{"formula": "Pb₂AlNbO₆", "sg": "No. 123", "case": "neutral O-site vacancy (V_O) (next to 2 Nb), 40 atoms/cell", "xc": "LDA", "remark": "doubtful: the moment doesn't fit the electron count, so bands are partly filled on this k-mesh", "total spin moment ms of the cell [μB]": 0.518, "max. atomic spin moment ms [μB]": 0.029}
{"formula": "Li₃Ga₂AlO₆", "sg": "No. 12", "xc": "PBE+D3(BJ)", "remark": "doubtful: it includes the strain energy of another functional's geometry", "E_form [eV/atom]": -2.32}
{"formula": "(001)-oriented FeB-type TiSi surface", "sg": "No. 62", "case": "d_slab = 10.0 Å", "xc": "PET-OMAD-S (machine-learned potential)", "surface energy γ [J/m2]": 2.48}
{"formula": "(10-10)-oriented FePd surface", "sg": "No. 194", "case": "d_slab = 7.0 Å", "xc": "MEAM (force field)", "surface energy γ [J/m2]": 1.83}